Computed values

PBEsol run on Mg3Ca3N4 (P2/m) finished: electron effective mass m* = 0.13 m_e
optB88-vdW run on HfSn3O8 (Cmmm) finished: electron effective mass m* = 0.27 m_e
GLLB-SC run on Na2Si2O5 (Ccc2), +1% biaxial strain in the (001) plane finished: electron effective mass m* = 0.57 m_e
PBEsol run on Sn3Ge3N8 (Imm2) finished: electron effective mass m* = 0.13 m_e